Calculations on the reaction O-SiH2(NMe2)* + NH3 → O-SiH2(NH2)* + HNMe2 (co-reactant's ligand exchange; following O-H* + SiH2(NMe2)2 → O-SiH2(NMe2)* + HNMe2; the grafted Si is bonded to one O of the surface) on α-cristobalite SiO2(101) with 4.9 single silanols per nm² (1.63 nm² cell) with transition-state theory on HSE06-D3(BJ)//r2SCAN+rVV10 with a CCSD(T) cluster correction (remark: r2SCAN+rVV10 missed its lab check on barriers; a higher saddle may lie on the way) yield a log10 of the rate of crossing the barrier in s⁻¹ (from the gas at 1 Torr, per free site, 100 °C) of -4.3, a log10 of the rate of crossing the barrier in s⁻¹ (from the gas at 1 Torr, per free site, 200 °C) of -3.4, a log10 of the rate of crossing the barrier in s⁻¹ (from the gas at 1 Torr, per free site, 300 °C) of -2.7, a log10 of the rate of crossing the barrier in s⁻¹ (from the gas at 1 Torr, per free site, 400 °C) of -2.3, a log10 of the rate constant of crossing the barrier in s⁻¹ (from the adsorbed state, 100 °C) of -0.8 and a log10 of the rate constant of crossing the barrier in s⁻¹ (from the adsorbed state, 200 °C) of 1.6.
With HISS, we obtain for substitutional B on a threefold-coordinated Si site with three Si neighbors near the HfSiO$_4$/Si(001) interface (0.6 Å into the Si from interface 2, the lower (001) face of Si against HfSiO4) (remark: one site in one model; shallow levels aren't counted) a stable charge with the Fermi level at the VBM of Si of 0.00 e and a stable charge with the Fermi level at the CBM of Si of -1 e.
Calculations on cleavage through a sheet of In on Ru sites in the (0001) plane of Ru (P63/mmc) (3.95 In per nm² or 1 per 4 primitive cells of the plane, neutral cell, cut between atomic planes 2.13 Å apart, with In in the crystal before cleaving) with r²SCAN (remark: r2SCAN probably overstates the clean faces' magnetism) yield a Bader charge of In of 0.66 e, a shortest In-Ru distance of 2.704 Å and an expansion normal to the sheet of 0.11 Å.
Calculations on randomly placed Ti atoms on Al sites in RhAl (Pm-3m) (6.1 per 100 lattice sites, or 12% of the Al sites) with PBEsol yield a root-mean-square displacement of the atoms from their lattice sites of 0.02 Å and a largest principal strain against the perfect crystal at equal volume (in any cell, uncertain by up to 2 points) of 0.2 %.
Calculations on a surface Ta atom (bonded to 3 N, and to Cl and Mo of the adsorbate; level with the adsorbate-free surface's top heavy atom) beside reacted MoCl5 (split into Cl2Mo (on Ta) and 3 × Cl (on Ta)) on bare θ-TaN(0001), ending in Ta (coverage 1.12 per nm²) with r2SCAN ΔSCF on r2SCAN+rVV10 geometries (remark: its lab check passed, but had no case like this; the surface is metastable, as it has a lower form; its calibration, in a metal, may not carry over; other products may be lower) yield a core-level Ta 4f7/2 binding energy (from the Fermi level, calibrated to one measured line) of 22.57 eV.
With G₀W₀@r2SCAN + r2SCAN relaxation energies, we obtain for a Rh-for-In substitution in tetragonal InAlP$_2$ (P-4m2) (remark: less sure for a partly filled d or f shell; a doubtful quasiparticle; not converged with the cell's size; not checked against measurements) a transition level above valence band (+1/0) of 0.81 eV.
Calculations on a defect pair of a Hf-for-Al substitution and a Li-for-Al substitution in aluminium nitride (AlN) (charge 0, spin 1/2, about C1 symmetry, nucleus: N with 4 Al at 1.88 to 1.90 Å, 2.89 Å from the atom with the most spin) with HSE06 yield a principal ¹⁴N hyperfine value (smallest in size) of 0.88 MHz, a principal ¹⁴N hyperfine value (middle in size) of 0.89 MHz, a principal ¹⁴N hyperfine value (largest in size) of 9.15 MHz and a core-polarization part of the isotropic ¹⁴N hyperfine coupling of -2.58 MHz.
Calculations on the oxidation of the Si–Ge bond in the SiGe cluster model Si(GeH$_3$)$_2$F-GeH$_3$ by HO$_2$⁻ in water (3 further explicit waters, etchant at 1 mol/L, multistep oxidation) with LC-ωPBE-D3(BJ)/SMD//B3LYP-D4 (remark: this method missed its lab check; no saddle was found, so a constrained structure stands in for it; a structure keeps a stray imaginary mode) yield a Gibbs energy of the first transition state relative to the separated reactants (Si-O forms, 25 °C) of 26.8 kJ/mol.